First-principles data

tetraphosphorus hexasulfide (P4S6) [P21/c, #14] by r2SCAN+rVV10 => volume 23.5 Å³/atom
Ga2AuIr8Ta9Ge7 [I-4m2, #119], temperature: 300 by r2SCAN => mean lattice thermal conductivity with one isotope of each element at 300 K by the Boltzmann equation in r2SCAN 23.56 W/(m K), share of the heat-carrying phonons' scattering that is by four-phonon collisions at 300 K by the Boltzmann equation in r2SCAN 3.7 %, free path beyond which half of the heat is carried at 300 K by the Boltzmann equation in r2SCAN 69.6 nm
Ca3SCl [P-3m1, #164] by vdW-DF3-opt2 => net magnetic moment 0.00 μB/atom
KNa4Ca4As4O16F [I-4, #82] by r2SCAN => bulk modulus 70 GPa
ThAl2Ba3O8 [P21, #4] by r2SCAN => density 6.31 g/cm³, energy above competing phases 24 meV/atom, cohesive energy 6.34 eV/atom
PdPo [P63/mmc, #194] by r2SCAN, Reuss's bound at 300 K => Reuss bulk modulus at 300 K by r2SCAN 90.6 GPa
Ti3WC4 [I4/mmm] by r2SCAN => volume 10.1 Å³/atom
In3MgN4 [P-43m, #215] by r2SCAN+rVV10 => bulk modulus 131 GPa
B-type dysprosium oxide, (20-1)-oriented surface by r2SCAN => surface energy 0.95 J/m2
AlGaO3 [R3c, #161], (01-12)-oriented surface by r2SCAN => surface energy 1.75 J/m2
RhRu2Ti3SiP2 [Amm2, #38] by r2SCAN+rVV10 => density 7.21 g/cm³, energy above competing phases 38 meV/atom, cohesive energy 6.21 eV/atom, states at Fermi level 0.58 per eV per atom
Sn2Ti6O [P-3m1, #164] by r2SCAN => spin polarisation of the current, negative for the minority spin 0.00 %, lowest plasma frequency of any direction 1.78 eV, highest plasma frequency of any direction 2.40 eV, resistivity times mean free path 24.0 10⁻¹⁶ Ω m², resistivity times mean free path, along the best axis 16.5 10⁻¹⁶ Ω m², resistivity times mean free path, along the worst axis 31.0 10⁻¹⁶ Ω m²